First-principles data

Formula; Symmetry; Method; Result; experiment
Ca3Si2P2N8; P-4; r²SCAN; "density 3.17 g/cm³; energy above competing phases 12 meV/atom; cohesive energy 5.31 eV/atom"; -
rocksalt RaSe; -; r²SCAN+rVV10; "density 6.43 g/cm³; cohesive energy 4.44 eV/atom"; density 6.43 g/cm³